Fm$\bar{3}$m terbium monotelluride (100) on top of F$\bar{4}$3m gallium arsenide (110); r2SCAN+rVV10 with HSE06 band edges (remark: this method failed a lab check: a barrier's change between two metals on one substrate; 4f levels left out); electron injection barrier 0.46 eV; hole injection barrier 0.85 eV
Pbcn FeAl$_{3}$Si$_{2}$ (110) on top of Pnnm calcium chloride (110); r2SCAN+rVV10 with HSE06 band edges (remark: this method failed a lab check: a barrier's change between two metals on one substrate); electron injection barrier 2.22 eV; hole injection barrier 4.83 eV
zinc (0001) on top of zirconium silicate (100); r2SCAN+rVV10 with HSE06 band edges; electron injection barrier 1.30 eV
tungsten digermanide/silicon (100); r2SCAN with HSE06 band edges; electron injection barrier 0.53 eV; hole injection barrier 0.59 eV
titanium carbide/H-terminated diamond (111); r2SCAN with HSE06 band edges (remark: this method failed its lab check); electron injection barrier 4.83 eV; hole injection barrier 0.47 eV
Pm$\bar{3}$m YAg (100) on top of P$\bar{4}$m2 AlGaAs$_{2}$ (001) [zincblende (100)]; r2SCAN+rVV10 with HSE06 band edges (remark: this method failed a lab check: a barrier's change between two metals on one substrate); electron injection barrier 0.71 eV; hole injection barrier 1.04 eV
NbPd3 on Ge(111); r2SCAN with HSE06 band edges (remark: this method failed its lab check); electron injection barrier 0.62 eV; hole injection barrier 0.04 eV
monolayer ZrNCl on Pt3Sn(111); r2SCAN+rVV10 with HSE06 band edges (remark: this method failed a lab check: a barrier's change between two contacts, against spectra); electron injection barrier 0.385 eV; hole injection barrier 2.497 eV
R32 Ni3Se2(10-11) on R-3m CuFeO2(01-12); r2SCAN+rVV10 with HSE06 band edges (remark: this method failed a lab check: a barrier's change between two metals on one substrate); electron injection barrier 0.72 eV; hole injection barrier 1.00 eV
nickel monoaluminide (110) on top of lanthanum aluminate (10$\bar{1}$4); r2SCAN+rVV10 with HSE06 band edges; electron injection barrier 1.46 eV
titanium digermanide/aluminum arsenide (001); r2SCAN with HSE06 band edges (remark: this method failed a lab check: a barrier's change between two contacts on one III–V crystal; this method failed a lab check: a barrier's change between two nitrides or other such compounds on Si or Ge); electron injection barrier 0.86 eV; hole injection barrier 1.13 eV
Zr$_{3}$Fe/4H-SiC (0001); r2SCAN with HSE06 band edges (remark: this method failed its lab check); electron injection barrier 1.30 eV; hole injection barrier 1.83 eV